| Formula | Symmetry | Case | Functional | Remark | Result |
|---|---|---|---|---|---|
| SiSn | Cm | - | PBEsol | doubtful | orientation-averaged phonon thermal conductivity at room temperature 14.37 W m-1 K-1; Tr(κL)/3 at room temperature with zero isotopic mass variance 15.38 W m-1 K-1 |
| AlIn3As4 | P3m1 | - | HSE06 | without LO-TO splitting | highest Γ-point phonon frequency 356 cm⁻¹ |
| GaAl3Nb4Zr4 | Amm2 | - | PBEsol | - | average volume per atom 18.8 Å3/atom |
| AlB2-type NbB2 | P6/mmm | +1.6% biaxial strain in the (10-10) plane | PBEsol+SOC | - | frequency of the lowest Γ-point optical mode (negative values denote imaginary frequencies) 396.7 cm⁻¹ |
| CdIr7 | Fm-3m | - | r2SCAN | - | formation energy from the elements 0.11 eV per atom |
| ScBa2TaO6 | Amm2 | - | PBEsol | - | frequency of the lowest Γ-point optical mode (negative values denote imaginary frequencies) 77.79 cm⁻¹; orientationally averaged electronic relative permittivity εr,∞ 5.070; orientation-averaged phonon thermal conductivity at room temperature 5.105 W m-1 K-1; Tr(κL)/3 at room temperature with zero isotopic mass variance 5.115 W m-1 K-1; n_avg (long-wavelength limit, mean over directions) 2.252 |
| Zn4Hg3Se7 | I-4m2 | on the lattice of Hg3Zn4S7 | r2SCANh+SOC | - | theoretical band gap 1.34 eV |
| Sn2Cu2Ag | P-6m2 | - | LDA | - | bulk modulus K 98 GPa |
| HfSb2 | P4/nmm | - | SevenNet-l3i5 (machine-learned potential) | - | formation energy from the elements -0.35 eV per atom |
| MgAsO3 | R-3 | - | PBEsol | - | conduction-band effective mass 0.70 m0 |
| TaLaAs2 | R-3m | - | PBEsol | - | average volume per atom 21.8 Å3/atom |
| YLa2Ag | P4/mmm | - | PET-OMAD-S (machine-learned potential) | - | second-order elastic constant C11 59.37 GPa; second-order elastic constant C12 20.36 GPa; second-order elastic constant C13 31.01 GPa; second-order elastic constant C33 39.87 GPa; second-order elastic constant C44 15.82 GPa |
| CoRuVSi3 | R3m | -2% biaxial strain in the (0001) plane | r2SCAN+rVV10 | - | density of states within about 0.2 eV of the Fermi energy 0.508 states/eV per atom; E_strained − E_unstrained 11.56 meV atom⁻¹; average in-plane stress (σxx + σyy)/2 (tensile > 0) -6.992 GPa |
| AgCuHgGeSe4 | I-4 | -1% biaxial strain in the (100) plane | PBEsol | - | E_strained − E_unstrained 0.793 meV atom⁻¹; average in-plane stress (σxx + σyy)/2 (tensile > 0) -0.531 GPa |
| NbTlNa2O4 | I-42m | -3% biaxial strain in the (001) plane | AM05 | - | average volume per atom 17.4 Å3/atom |
| Sn3Si3Ge2 | Cm | - | PET-MAD-S 1.6 (machine-learned potential) | - | aggregate compressional wave velocity VP 4.745 km/s; aggregate shear-wave velocity VS 2.671 km/s; Debye temperature from elastic constants 297.9 K |